When the formation of ReF₅ and SiH₃F from ReF₆ and SiH₃ via gas-phase abstraction is calculated with CCSD(T)//ωB97X-D3(BJ) (remark: the same calculation in ωB97M-V missed its lab check on transition metals' reaction enthalpies; strong spin-orbit coupling is left out), the enthalpy of reaction at 298 K is -266.7 kJ/mol.

When the gas-phase reaction SnEt2 → SnHEt + C2H4 is calculated with ωB97M(2)//PBE0-D3(BJ) (remark: not checked against measurements), the reaction enthalpy at 298 K is 110.8 kJ/mol.

We ran ωB97M-V//PBE0-D3(BJ) on the gas-phase reaction PtCl2 → PtCl + Cl (remark: not checked against measurements; spin-orbit coupling is treated only roughly; the program warned about an electronic state) and found that its reaction enthalpy at 298 K is 326.2 kJ/mol.

When the gas-phase reaction MoOCl4 + Si(NH2)(OSiH3)3 → Mo(OSi(OSiH3)3)(NH2)Cl4 (second reactant: a molecular model of an amino group on oxide; surface modeled: silicon oxynitride) is calculated with r²SCAN-D4//ωB97X-D3(BJ) (remark: not checked against measurements), the enthalpy of reaction at 298 K is -19.9 kJ/mol.

We ran r²SCAN-D4//PBE0-D3(BJ) on the gas-phase reaction Ir(MeCp)(cod) + NH3 → Ir(NH2)(cod) + MeCpH (cod: 1,5-cyclooctadiene) (remark: not checked against measurements; a species has a lower, rearranged form) and found that its reaction enthalpy at 298 K is 209.2 kJ/mol.

When the gas-phase reaction Hf(NMe2)3(NiPr2) → HfH(NMe2)3 + iPrN=CMe2 is calculated with ωB97M(2)//PBE0-D3(BJ) (remark: not checked against measurements), the reaction enthalpy at 298 K is 173.5 kJ/mol.

We ran CCSD(T)//ωB97X-D3(BJ) on the insertion reaction PtCl₂(CO)₂ + SiCl₂ → Pt(SiCl₃)Cl(CO)₂ in the gas phase (remark: the same calculation in ωB97M-V missed its lab check on transition metals' reaction enthalpies) and found that its enthalpy of reaction at 298 K is -266.5 kJ/mol.

We ran ωB97M(2)//PBE0-D3(BJ) on the gas-phase reaction Hf(NHiPr)(NMe2)3 → Hf(NH2)(NMe2)3 + propene (remark: not checked against measurements) and found that its reaction enthalpy at 298 K is 73.2 kJ/mol.

We ran PBE0-D3(BJ) on the gas-phase reaction MoO2I2 → MoOI2 + O (remark: not checked against measurements) and found that its reaction enthalpy at 298 K is 566.0 kJ/mol and its ΔrS at 298 K, 1 bar is 158 J/(mol K).

When the gas-phase reaction TaCl4 → TaCl3 + Cl is calculated with CCSD(T)//PBE0-D3(BJ) (remark: a ground state's spin is unsure), the reaction enthalpy at 298 K is 409.5 kJ/mol.

We ran r²SCAN-D4//ωB97X-D3(BJ) on the gas-phase reaction Si(CH3)3(NHSi(CH3)3) + Si(NH2)(OSiH3)3 → Si(CH3)3(NHSi(OSiH3)3) + Si(CH3)3(NH2) (second reactant: a molecular model of an amino group on oxide; surface modeled: silicon oxynitride) (remark: not checked against measurements) and found that its enthalpy of reaction at 298 K is -6.2 kJ/mol.

We ran PBE0-D3(BJ)//ωB97X-D3(BJ) on the gas-phase reaction MoOCl4 + Si(CH3)(OSiH3)3 → MoO(CH3)Cl3 + SiCl(OSiH3)3 (second reactant: a molecular model of a methyl; surface modeled: a low-k organosilicate) (remark: not checked against measurements) and found that its enthalpy of reaction at 298 K is 0.5 kJ/mol.

We ran r²SCAN-D4//PBE0-D3(BJ) on the gas-phase reaction SiF(CH3)3 → Si(CH2)(CH3)2 + HF (remark: not checked against measurements) and found that its reaction enthalpy at 298 K is 368.6 kJ/mol.

When the formation of SiH₃N(CH₂)(CH₃) and H₂O from SiH₃N(CH₃)₂ and OH via gas-phase abstraction is calculated with PW6B95-D3(BJ)//ωB97X-D3(BJ), the enthalpy of reaction at 298 K is -110.0 kJ/mol.

When the gas-phase reaction Ti(NEt2)4 → TiH(NEt2)3 + EtN=CHMe is calculated with r²SCAN-D4//PBE0-D3(BJ) (remark: not checked against measurements), the reaction enthalpy at 298 K is 162.6 kJ/mol.

We ran CCSD(T)//PBE0-D3(BJ) on the gas-phase reaction Si3H8 → Si(SiH3)2 + H2 and found that its reaction enthalpy at 298 K is 226.9 kJ/mol.